compound; symmetry; case; method; result
molybdenum phosphide (Mo3P2); P4/mbm; -; LAK; "reflectance at 589 nm 67.95 %; index of refraction at 589 nm 2.652; extinction coefficient κ (λ = 589 nm) 4.445; index of refraction at 193 nm 2.281; extinction coefficient κ (λ = 193 nm) 2.302"
InGaSSe; Pmn21; -1% (001) biaxial strain; LDA; computed energy gap 1.26 eV
vanadium germanide (VGe); P213; -; GGA-PBEsol; ΔEf -0.34 eV per atom
strontium titanium tin oxide (Sr3TiSnO7); I4mm; -; r²SCAN+rVV10; CBM effective mass 0.69 mₑ